{"formula": "ordered Mg₀.₄Zn₀.₆S", "sg": "#44", "xc": "r2SCAN meta-GGA", "theoretical maximum bandgap in the neighbourhood of the Fermi energy [eV]": 3.100, "theoretical HOMO-LUMO gap [eV]": 3.100}
{"formula": "Ac₂S₂Te", "sg": "#164", "xc": "r2SCAN meta-GGA", "theoretical E_g^dir [eV]": 2.964}
{"formula": "NaZnP", "sg": "P63/mmc", "case": "neutral Zn-on-Na antisite, 24-atom cell", "xc": "r2SCAN meta-GGA", "mean radial shift ⟨Δr⟩ of the defect's first neighbours (negative if inward) [angstrom]": -0.032, "largest displacement of a host atom [angstrom]": 0.118}
{"formula": "columbite titanium dioxide", "case": "Y-on-Ti substitution (Y_Ti), 1/8 substitution", "xc": "optB88-vdW", "net spin magnetization integrated over the cell [μ_B]": 0.985, "maximum local spin moment [μ_B]": 0.198}
{"formula": "SrAg₂Al₂", "sg": "#139", "xc": "HSE06 hybrid DFT", "near-Fermi-level density of states (DOS, window half-width ≈ 0.2 eV) [states/eV per atom]": 0.404}
{"formula": "La₂NiAl₄Ge₂(100) surface", "sg": "#139", "case": "4.2 Å slab", "xc": "HISS+SOC", "near-Fermi-level density of states (DOS, window half-width ≈ 0.2 eV) [states/eV per atom]": 0.433}
{"formula": "Pb₂Sn₄TeSSe₄", "sg": "#65", "xc": "DFT (PBEsol)", "heat of formation [eV per atom]": -0.41}
{"formula": "BaInCrF₆", "sg": "#156", "case": "neutral In interstitial (Inᵢ), cell size N_atoms = 54", "xc": "DD-r2SCANH", "theoretical maximum bandgap in the neighbourhood of the Fermi energy [eV]": 3.925, "theoretical HOMO-LUMO gap [eV]": 3.925, "net spin magnetization integrated over the cell [μ_B]": 19, "maximum local spin moment [μ_B]": 3.680}